DFT results

Rh(111) (clean surface), surface Rh atom (bonded to 9 Rh, and to C and Cr of the adsorbate; level with the adsorbate-free surface's top heavy atom; one of 3 alike) beside reacted Cr(CO)6 (split into C4CrO4 (on Rh) and 2 × CO (on Rh)), areal coverage of 1.01 per square nanometer by RPBE ΔSCF on r2SCAN+rVV10 geometries (remark: its lab check passed, but had no case like this; other products may be lower) → core-level Rh 3d5/2 binding energy (from the Fermi level, calibrated to one measured line) 307.25 eV, core-level Rh 3d5/2 binding-energy shift (relative to the substrate's own line) 0.03 eV